DFT results

## freestanding (001)-oriented ZrO2 thin film 4 cation layers thick, cut from the ferroelectric orthorhombic Pca2_1 phase, polar axis c, with 2 H2O taken up on each face and 1 × (H⁺ taken off on the positive face and H⁺ added on the negative face) per 27 Å² cell
HSE06 on r²SCAN+rVV10 geometries results
remark: not checked against measurements; sensitive to the arrangement of H
vacuum level offset ΔE_vac (positive polar face minus negative polar face): 0.47 eV

## freestanding (011)-oriented HfO2 thin film 4 cation layers thick, cut from the ferroelectric orthorhombic Pca2_1 phase, polar axis c, with 3 H2O taken up on each face and 1 × (H⁺ taken off on the positive face and H⁺ added on the negative face) per 37 Å² cell
r²SCAN on r²SCAN+rVV10 geometries results
remark: not checked against measurements; some molecules are loosely bound and turn easily; sensitive to the arrangement of H
vacuum level offset ΔE_vac (positive polar face minus negative polar face): -0.14 eV

## freestanding (001)-oriented Hf0.5Zr0.5O2 thin film 6 cation layers thick, cut from the ferroelectric orthorhombic Pca2_1 phase, polar axis c, Hf and Zr in alternate planes, with 1 × (O replaced by NH) on each face per 26 Å² cell, faces named by its polarization as cut
r²SCAN+rVV10 results
remark: not checked against measurements; the film left that phase as it relaxed, and what it became depends on the search; sensitive to the arrangement of H
vacuum level offset ΔE_vac (positive polar face minus negative polar face): 0.32 eV